With r2SCAN-L, we obtain for Ni3C (space group P6322) a density of states N(E) averaged over approximately EF ± 0.4 eV of 0.685 states/eV per atom.

Calculations on a rubidium dopant on a barium site (RbBa) in BaPr2ZnO5 (space group I4/mcm) (substitution level 1/4) with PBEsol yield a density of states N(E) averaged over approximately EF ± 0.4 eV of 1.145 states/eV per atom, a degree of spin polarisation around EF of 99.97 %, a net magnetic moment of the simulation cell (spin only) of 15 μB and a highest spin magnetic moment among all atomic sites of 1.762 μB.